Computed values

formula, case, method, remark, "core-level Mg 2p3/2 binding-energy shift (relative to Mg bonded to 10 C in gaseous MgCp2, after adding the adsorbate-free surface's work function) [eV]", "initial-state part of the Mg 2p3/2 shift (relative to Mg bonded to 10 C in gaseous MgCp2, after adding the adsorbate-free surface's work function) [eV]", "final-state (screening) part of the Mg 2p3/2 shift (relative to Mg bonded to 10 C in gaseous MgCp2, after adding the adsorbate-free surface's work function) [eV]"
"bare, unpassivated (100) TiN", "Mg atom (bonded to 6 C, and to N of the surface) of intact adsorbed MgCp2, coverage = 0.86/nm2", r²SCAN ΔSCF on r²SCAN+rVV10 geometries, "not checked against measurements; partly dissociated, with a bond stretched by over 18%", -2.33, 0.01, -2.34